With EAM (force field), we obtain for gamma-TiAl a mean atomic volume of 16.7 A^3/atom.
With DFT-PBEsol, we obtain for Ga$_2$NAs [P3m1, trigonal] a mean atomic volume of 16.7 A^3/atom.